the (1 1 0) AlFeMnNb surface [F-43m] (10.4-Å-thick slab) was studied in SevenNet-0 (machine-learned potential), where its surface energy equals 2.0 J m-2.

the (1 0 0) Ti2HfC surface [Cmmm] (6.9-Å-thick slab) was studied in BLYP, where its work function φ equals 3.2 eV.

Within rVV10, neutral Ir on the Rh site in Sn2IrRhBa [P4/nmm] (simulation box of 30 atoms) is found to have a DOS near EF (about ±0.4 eV) of 0.671 states/eV per atom.

Cu4YMg [F-43m] was studied in WC, where its DOS near EF (about ±0.4 eV) equals 0.463 states/eV per atom.

the (1 0 0) Y3Ge2 surface [P4/mbm] (3.8-Å-thick slab) was studied in r2SCAN+D3(BJ), where its surface energy equals 1.6 J m-2.

Within TPSS, AgBC4P4 [P-43m] is found to have a heat of formation of 0.9 eV/atom.

Within GW (G₀W₀@PBEsol), AlInS3 [C2/m] is found to have a calculated lowest direct bandgap of 2.832 eV.

the (10-10) Ga2Cu3Y surface [P6_3/mmc] (10.6-Å-thick slab) was studied in LDA, where its work function φ equals 4.3 eV.

Within SevenNet-0 (machine-learned potential), Zn substituting for Zr in AlB2-type ZrB2 (1/8 substitution) is found to have an energy of substitution of 4.0 eV.

GaAl3Ca4O10 [Cm] was studied in MACE-MPA-0+D3(BJ) (machine-learned potential), where its atomic volume equals 12 Å³/atom.

the (1 0 0) GaRh2CaSi surface [I4mm] (8.2-Å-thick slab) was studied in HSE, where its calculated band gap Eg equals 0.0 eV.

Within HSE06+D3(BJ), a neutral Sn vacancy (site 2 of 3) in Sn3HfS4Se4 [P3m1] (36 atoms per supercell, pure elements as reference) (remark: doubtful: it includes the strain energy of another functional's geometry) is found to have an energy of formation of 3.2 eV.

Within optPBE-vdW, AgLuTe2 [P-42_1m] (remark: doubtful: it includes the strain energy of another functional's geometry) is found to have a heat of formation of -0.9 eV/atom.

C substituting for O in Ti6O [P-31c] (1/6 substitution) was studied in MACE-MPA-0 (machine-learned potential), where its energy of substitution equals 4.3 eV.

the (1 0 0) ThLa2CaN4 surface [I4/mmm] (5.1-Å-thick slab) was studied in HSE, where its calculated band gap Eg equals 1.7 eV.

Within HISS, In substituting for Mg in MgLa2Cu4Si3 [P-4m2] (1 in 4) is found to have a DOS near EF (about ±0.4 eV) of 0.290 states/eV per atom.

Within HSE, the (110) surface of Sc4TiN5 [I4/mmm] (8.8 Å film) (remark: doubtful) is found to have a work function φ of 2.3 eV.

the (1 1 0) In2ZnLa3 surface [P4/mmm] (5.3-Å-thick slab) was studied in r²SCAN, where its calculated band gap Eg equals 0.0 eV.

Ga2CaAs2O7 [R32] was studied in GGA-PBEsol, where its heat of formation equals -1.9 eV/atom.

Within GGA-PBEsol, a neutral Al vacancy in AlCa2O4 [I4/mmm] (35 atoms per supercell, pure elements as reference) is found to have an energy of formation of 13.0 eV.

BiAlPt2ZrHf [I-4] was studied in r2SCANh, where its calculated band gap Eg equals 1.4 eV.

Neutral Cu on the La site (15-fold site) in Cu2Fe2La3Si4 [Immm] (33 atoms per supercell, pure elements as reference) was studied in r2SCAN+rVV10 (remark: doubtful: it includes the strain energy of another functional's geometry), where its energy of formation equals 4.0 eV.

Ni3MnTe2Se2 [Cmm2] was studied in r²SCAN, where its atomic volume equals 21 Å³/atom.

A neutral Al vacancy (next to 11 Al and 1 In) in Al8In [I4/mmm] (simulation box of 27 atoms) was studied in LDA (remark: doubtful), where its DOS near EF (about ±0.4 eV) equals 0.383 states/eV per atom.

Within B1WC, BiCoAsO5 [P-1] is found to have a calculated largest spacing between adjacent energy levels near the Fermi level of 3.224 eV, a calculated E_gap (HOMO-LUMO) of 3.224 eV and a maximum local spin moment of 2.694 Bohr magnetons.

Within mBEEF, PbInTlCaBr6 [R3] is found to have a hole eff. mass (directional harmonic avg.) of 4.090 m0.

A neutral C interstitial in Hf2Ta2C3 [P-1] (35-atom cell) was studied in r²SCAN, where its DOS near EF (about ±0.4 eV) equals 0.255 states/eV per atom.

InCuCo [Cmcm] was studied in N12, where its DOS near EF (about ±0.4 eV) equals 0.759 states/eV per atom and its maximum local spin moment equals 1.135 Bohr magnetons.

N substituting for S in Zr2AgS4 [Fd-3m] (1 in 32) was studied in r²SCAN, where its energy of substitution equals 0.4 eV.

Within HSE, Ti3HfC2N2 [P4mm] is found to have a calculated band gap Eg of 0.0 eV.

Sn substituting for Ge (site 2 of 2) in Ge2Si5 [I-4m2] (with 25% tin) was studied in evGW@r2SCAN, where its calculated largest spacing between adjacent energy levels near the Fermi level equals 0.709 eV and its calculated E_gap (HOMO-LUMO) equals 0.709 eV.

Within BEEF-vdW, Sr4TeSeH4 [P2/m] (remark: doubtful) is found to have a hole eff. mass (directional harmonic avg.) of 0.818 m0.